[rev-vdW-DF2] alpha-molybdenum digermanide, (001) facet, slab thickness = 8.5 Å: density of states within about 0.2 eV of the Fermi level = 0.496 states/eV per atom
[PBE] Hf4CN [Cmmm]: density of states within about 0.2 eV of the Fermi level = 0.462 states/eV per atom
[PBE] AlYGe [#63], (010) facet, slab thickness = 10.3 Å (remark: doubtful): density of states within about 0.2 eV of the Fermi level = 0.392 states/eV per atom
[r2SCAN] NiCoSi2 [#26], (010) facet, slab thickness = 17.2 Å: density of states within about 0.2 eV of the Fermi level = 0.371 states/eV per atom
[LDA] MgSr [#221], (110) facet, slab thickness = 14.8 Å: density of states within about 0.2 eV of the Fermi level = 0.986 states/eV per atom
[PBE] NiCoFe2 [#123], (110) facet, slab thickness = 4.1 Å: density of states within about 0.2 eV of the Fermi level = 0.715 states/eV per atom, spin polarisation near the Fermi level = -58.37 %, largest spin moment on one atom = 2.954 μB
[PW91] LiAg [P63/mmc], (10-10) surface, 5.1 Å film: density of states within about 0.2 eV of the Fermi level = 0.329 states/eV per atom
[LDA] nickel monosilicide [#59], (110) facet, slab thickness = 4.4 Å (remark: doubtful): density of states within about 0.2 eV of the Fermi level = 0.352 states/eV per atom